monoclinic NbBr4 (niobium tetrabromide) in C2/m by rev-vdW-DF2 => shortest Br-Nb distance 2.476 Å, shortest Nb-Nb distance 3.110 Å